Calculated properties

r2SCAN+rVV10 gives the (110) surface of monoclinic osmium digermanide (OsGe2) (C2/m) a surface energy per unit area of 1.69 J m-2. r²SCAN predicts that orthorhombic Th4Mg3Si2(110) surface (Amm2) has a surface energy per unit area of 0.88 J m-2. r²SCAN gives orthorhombic Zr5Pt2In4(710) surface (Pbam) a surface energy per unit area of 1.61 J m-2. r²SCAN gives orthorhombic Si2(CN2)N2(110) surface (Aea2) (remark: perhaps lowered by a distortion) a surface energy per unit area of 1.47 J m-2. r²SCAN predicts that the (001) surface of MnAg5In2 (Pmm2) has a surface energy per unit area of 0.82 J m-2. r²SCAN predicts that hexagonal Hf2TaW3(11-20) surface (P6_3/mmc) has a surface energy per unit area of 3.01 J m-2. r2SCAN+rVV10 gives triclinic Sc5Te4Se4(100) surface (P1) a surface energy per unit area of 0.58 J m-2. r2SCAN+rVV10 gives orthorhombic Sr2Ga2Se5(001) surface (Pbca) a surface energy per unit area of 0.65 J m-2. r²SCAN gives tetragonal Zn8Be8Ge15RuN32(111) surface (P-4) (remark: may be polar) a surface energy per unit area of 2.38 J m-2. r²SCAN gives the (100) surface of Ba2ZnWO6 (Fm-3m) a surface energy per unit area of 1.16 J m-2. r2SCAN+rVV10 gives rhombohedral LiBi2Te4(10-11) surface (R-3m) a surface energy per unit area of 0.33 J m-2. r2SCAN+rVV10 predicts that triclinic Hf2Zr4SiBr12(101) surface (P-1) has a surface energy per unit area of 0.26 J m-2. r²SCAN gives cubic MnGa4(411) surface (Im-3m) a surface energy per unit area of 1.24 J m-2. r2SCAN+U predicts that the (10-12) surface of CuRhO2 (P63/mmc) has a surface energy per unit area of 1.54 J m-2. r²SCAN gives the (11-20) surface of CaTiO3 (R3c) a surface energy per unit area of 1.24 J m-2. r2SCAN+rVV10 gives the (210) surface of IrSb2 (Pa-3) a surface energy per unit area of 1.34 J m-2. r²SCAN predicts that rhombohedral CaBiAlTiO6(01-15) surface (R3) has a surface energy per unit area of 1.26 J m-2. r²SCAN gives rhombohedral La2OS(10-17) surface (R-3m) a surface energy per unit area of 0.86 J m-2. r²SCAN gives monoclinic NaLi5Ni6Sn6(001) surface (P2_1/m) (treated as non-magnetic) a surface energy per unit area of 0.69 J m-2. r²SCAN predicts that cubic MgZn3Se4(331) surface (P-43m) has a surface energy per unit area of 0.59 J m-2. r2SCAN+rVV10 gives orthorhombic Ta3Ir4Al2Sb3(112) surface (Fmm2) (remark: may be polar) a surface energy per unit area of 2.21 J m-2. r2SCAN+rVV10 predicts that TlSe-type InGaTe2(100) surface has a surface energy per unit area of 0.31 J m-2. r²SCAN gives monoclinic CaBAsO5(100) surface (C2/c) a surface energy per unit area of 0.65 J m-2. r2SCAN+rVV10 predicts that the (01-15) surface of CuPt-ordered InGaAs2 (R3m) (remark: may be polar) has a surface energy per unit area of 0.93 J m-2.